cubic Ti₂C by MS-PBEl → density of states within about 0.4 eV of the Fermi level 0.505 states/eV per atom
SrIrRhB₂ (space group P2/c), 2 + 2 superlattice by DFT-PBEsol → density of states within about 0.4 eV of the Fermi level 0.210 states/eV per atom
Cd₃Zn₃SeSTe₄ (space group Pm), 1 + 1 superlattice by DFT-PBEsol (remark: doubtful: the gap is so narrow that the bands may be inverted) → mean electron mass 0.06 electron masses
ordered Ta₀.₅Nb₀.₅S₂ (space group R3m), 1 + 1 superlattice by r2SCAN+rVV10 → density of states within about 0.4 eV of the Fermi level 0.542 states/eV per atom